{"formula": "HfV", "sg": "Pm-3m, no. 221", "xc": "HSE06", "magnetic moment per atom [Bohr magnetons per atom]": 1.50}